Simulation summary

TaPd (P4/nmm), Zr substituting for Ta, 1 in 16 by r2SCAN+SOC (remark: doubtful: it includes the strain energy of another functional's geometry) => substitution energy -0.58 eV
monoclinic Ag5InSn (C2/c), point defect Al_In, on 1 of 4 sublattice sites by DFT (LDA) (remark: doubtful: it includes the strain energy of another functional's geometry) => substitution energy -0.17 eV